Calculated properties

Al4Co2IrNi [Pmmm], (001) biaxial strain, ε = -0.75%
functional: MACE-MPA-0 (machine-learned potential)
energy difference ΔE with respect to the unstrained lattice: 1.134 meV atom⁻¹
mean in-plane stress (negative in compression): -1.963 GPa

Ge2N4Si [P21/m], -2% [100] uniaxial strain
functional: SevenNet-l3i5 (machine-learned potential)
energy difference ΔE with respect to the unstrained lattice: 2.977 meV atom⁻¹
applied uniaxial stress (σ > 0 for tension): -3.887 GPa

δ-MoN [P63mc], -2% biaxial strain in the (0001) plane
functional: PET-MAD-S 1.6 (machine-learned potential)
energy difference ΔE with respect to the unstrained lattice: 11.30 meV atom⁻¹
mean in-plane stress (negative in compression): -9.391 GPa

silica [P6222], (11-20) in-plane biaxial strain of +3%, no out-of-plane cell relaxation
functional: PET-OMAD-S (machine-learned potential)
energy difference ΔE with respect to the unstrained lattice: 22.82 meV atom⁻¹
mean in-plane stress (negative in compression): 8.414 GPa

AlInPSb [Pmm2], -1.2% [001] uniaxial strain
functional: PBEsol+D3(BJ)
energy difference ΔE with respect to the unstrained lattice: 0.542 meV atom⁻¹
applied uniaxial stress (σ > 0 for tension): -0.611 GPa

ordered In1.5Ga0.5O3 [R3], (0001) in-plane biaxial strain of +1.5%, no out-of-plane cell relaxation
functional: PET-OMat-S (machine-learned potential)
energy difference ΔE with respect to the unstrained lattice: 6.865 meV atom⁻¹
mean in-plane stress (negative in compression): 5.679 GPa

CuPt-ordered InAlP2 [R3m], -2.4% biaxial strain in the (0001) plane
functional: PET-MAD-S 1.6 (machine-learned potential)
energy difference ΔE with respect to the unstrained lattice: 13.15 meV atom⁻¹
mean in-plane stress (negative in compression): -3.941 GPa

YSc2InN4 [R-3m], -3.6% uniaxial strain along [0001]
functional: PET-MAD-S 1.6+D3(BJ) (machine-learned potential)
energy difference ΔE with respect to the unstrained lattice: 16.88 meV atom⁻¹
applied uniaxial stress (σ > 0 for tension): -12.09 GPa

PtS3SeTa, ultrathin sheet, in-plane strain: -1%, biaxial
functional: MACE-MPA-0 (machine-learned potential)
energy difference ΔE with respect to the unstrained lattice: 2.480 meV atom⁻¹
average in-plane stress (tensile positive): -1.167 N/m

Mg2Zn3O5 [Imm2], +1% biaxial strain in the (001) plane
functional: rigid-ion Morse (force field)
energy difference ΔE with respect to the unstrained lattice: 0.486 meV atom⁻¹
mean in-plane stress (negative in compression): 0.636 GPa

ordered W0.5Mo0.5Te2 [P-6m2], (0001) biaxial strain, ε = -2.25%
functional: rev-vdW-DF2
remark: doubtful
energy difference ΔE with respect to the unstrained lattice: 13.05 meV atom⁻¹

ordered W0.25Mo0.75S2 [Pmm2], (010) biaxial strain, ε = +1%
functional: r2SCAN+D3(BJ)
energy difference ΔE with respect to the unstrained lattice: 2.945 meV atom⁻¹
mean in-plane stress (negative in compression): 2.833 GPa

Ge3PdPt3Si [Pm], (010) in-plane biaxial strain of +1.6%, no out-of-plane cell relaxation
functional: SevenNet-l3i5 (machine-learned potential)
energy difference ΔE with respect to the unstrained lattice: 7.541 meV atom⁻¹
mean in-plane stress (negative in compression): 4.395 GPa

KMgSb [P4/nmm], (110) in-plane biaxial strain of -4.5%, no out-of-plane cell relaxation
functional: r2SCAN+D4
energy difference ΔE with respect to the unstrained lattice: 39.34 meV atom⁻¹
mean in-plane stress (negative in compression): -3.867 GPa

AsGa2In2P3 [Pmm2], +1% [100] uniaxial strain
functional: PET-OMAD-S (machine-learned potential)
energy difference ΔE with respect to the unstrained lattice: 0.659 meV atom⁻¹
applied uniaxial stress (σ > 0 for tension): 0.906 GPa

Hf3Zr2N5 [C2/m], -2.4% uniaxial strain along [001]
functional: SevenNet-0 (machine-learned potential)
energy difference ΔE with respect to the unstrained lattice: 6.898 meV atom⁻¹
applied uniaxial stress (σ > 0 for tension): -7.844 GPa

GeN4Si2 [Pm], (100) biaxial strain, ε = +2.4%
functional: PET-OMAD-S (machine-learned potential)
energy difference ΔE with respect to the unstrained lattice: 15.35 meV atom⁻¹
mean in-plane stress (negative in compression): 8.991 GPa

AlAsGaP [Pmm2], -1.6% [010] uniaxial strain
functional: PET-OMAD-S (machine-learned potential)
energy difference ΔE with respect to the unstrained lattice: 1.879 meV atom⁻¹
applied uniaxial stress (σ > 0 for tension): -1.758 GPa

LaO8V2Y [I-4m2], +3.38% [110]/[001] shear strain
functional: PBEsol
energy difference ΔE with respect to the unstrained lattice: 1.962 meV atom⁻¹
shear stress: 1.328 GPa

HfMo2N3 [C2/m], (010) biaxial strain, ε = +0.8%
functional: PET-MAD-S 1.6 (machine-learned potential)
energy difference ΔE with respect to the unstrained lattice: 2.342 meV atom⁻¹
mean in-plane stress (negative in compression): 4.372 GPa

ordered Si0.5Ge0.5 [Imm2], (100) biaxial strain, ε = -1.5%
functional: Tersoff (force field)
energy difference ΔE with respect to the unstrained lattice: 5.942 meV atom⁻¹
mean in-plane stress (negative in compression): -3.033 GPa

Al5Ti2W [Pmm2], (001) biaxial strain, ε = -1%
functional: PET-OMat-S (machine-learned potential)
energy difference ΔE with respect to the unstrained lattice: 1.790 meV atom⁻¹
mean in-plane stress (negative in compression): -1.820 GPa

Hf2Nb3 [Fmmm], (100) biaxial strain, ε = +1.5%
functional: PET-OMat-S (machine-learned potential)
energy difference ΔE with respect to the unstrained lattice: 3.094 meV atom⁻¹
mean in-plane stress (negative in compression): 1.655 GPa

α-sodium aluminate, uniaxial [1-100] strain of +1%, laterally clamped
functional: PBE+D3
energy difference ΔE with respect to the unstrained lattice: 0.949 meV atom⁻¹
applied uniaxial stress (σ > 0 for tension): 3.177 GPa

GeSi4C5 [Cm], +1.5% uniaxial strain along [010]
functional: PBE
energy difference ΔE with respect to the unstrained lattice: 3.120 meV atom⁻¹
applied uniaxial stress (σ > 0 for tension): 6.226 GPa

tetrataenite (FeNi), -0.5% [100] uniaxial strain
functional: EAM (force field)
energy difference ΔE with respect to the unstrained lattice: 0.195 meV atom⁻¹
applied uniaxial stress (σ > 0 for tension): -1.226 GPa

beta-silicon nitride [P63/m], (0001) biaxial strain, ε = +2.4%
functional: MACE-MPA-0 (machine-learned potential)
energy difference ΔE with respect to the unstrained lattice: 19.49 meV atom⁻¹
mean in-plane stress (negative in compression): 11.89 GPa

MgO4SnZn2 [P-42m], +0.8% [001] uniaxial strain
functional: PBE
energy difference ΔE with respect to the unstrained lattice: 0.127 meV atom⁻¹

Cs2RbTaO8 [I-42m], +1% biaxial strain in the (001) plane
functional: LDA
energy difference ΔE with respect to the unstrained lattice: 0.966 meV atom⁻¹
mean in-plane stress (negative in compression): 0.907 GPa

ordered InP0.875As0.125 [Fmm2], (001) biaxial strain, ε = +2%
functional: PBEsol
energy difference ΔE with respect to the unstrained lattice: 5.331 meV atom⁻¹
mean in-plane stress (negative in compression): 1.628 GPa

AlInO3 [R32], (10-10) biaxial strain, ε = -2%
functional: PBEsol
energy difference ΔE with respect to the unstrained lattice: 9.220 meV atom⁻¹
mean in-plane stress (negative in compression): -6.773 GPa

AlRu2Ta [P4/mmm], -0.75% [100] uniaxial strain
functional: PET-OMAD-S (machine-learned potential)
energy difference ΔE with respect to the unstrained lattice: 0.876 meV atom⁻¹
applied uniaxial stress (σ > 0 for tension): -2.566 GPa